DFT results

formula, space group, theory, remark, result
Cs2LaBiS4, P2/m, r2SCAN+D4, -, ε∞ (isotropic average) 5.516; direction-averaged n(0) 2.349
RbKAuAs, Ama2, BLYP, doubtful, ε∞ (isotropic average) 6.831; direction-averaged n(0) 2.614
RbZnSbI6, P312, AM05, -, ε∞ (isotropic average) 4.619; direction-averaged n(0) 2.149; signed birefringence (nε − nω) -0.426
MgZn3O4, P-4m2, r2SCAN+D3(BJ), -, ε∞ (isotropic average) 3.871; direction-averaged n(0) 1.968
Ba2Ag5BiSe5S, Cm, DFT-r2SCAN, -, ε∞ (isotropic average) 8.608; direction-averaged n(0) 2.934
Ba2SnOS3, Immm, PBEsol+U, doubtful, ε∞ (isotropic average) 6.635; direction-averaged n(0) 2.576
TlIn4Cl2Br3, C2/m, DFT-PBEsol, doubtful, ε∞ (isotropic average) 6.537; direction-averaged n(0) 2.557
Zn2SnSe4, P-42m, r2SCAN+D3(BJ)-ATM, doubtful, ε∞ (isotropic average) 7.318; direction-averaged n(0) 2.705